Within r2SCAN, GaBP2 (R3m) (+2% biaxial strain in the (0001) plane, other dimensions held) is found to have an energy relative to the unstrained structure of 10.06 meV per atom and an average in-plane stress (σxx + σyy)/2 (tensile > 0) of 4.884 GPa.
Cs2ClI (R-3m) was studied in LDA, where its formation energy equals -1.97 eV/atom.
NbTaNa₂O₆ (No. 146) (-1.5% (0001) biaxial strain) was studied in PBE, where its atomic volume equals 13.0 A^3/atom.
Within PBE, Al₃Ga₂As₅ (No. 119) (-1.6% (001) biaxial strain) is found to have a lattice strain perpendicular to the (001) planes of 1.434 %.
B2 NiAl (Pm-3m) was studied in vdW-DF-cx, where its density of states N(E) averaged over approximately EF ± 0.2 eV equals 0.410 states/eV per atom and its Fermi-surface average of vF equals 7.099 10⁵ m/s.
Sn₁₃Si₃ (No. 156) was studied in PBE, where its density of states N(E) averaged over approximately EF ± 0.4 eV equals 0.125 states/eV per atom.
Within LDA, TiHf₃O₈ (No. 47) is found to have a ΔE relative to the Immm configuration of 13.04 meV per atom.
Ti₃SrBa₂O₉ (No. 6) (+1.2% (001) biaxial strain) was studied in MACE-MPA-0+D3(BJ) (machine-learned potential), where its energy relative to the unstrained structure equals 2.219 meV per atom and its average in-plane stress (σxx + σyy)/2 (tensile > 0) equals 2.139 GPa.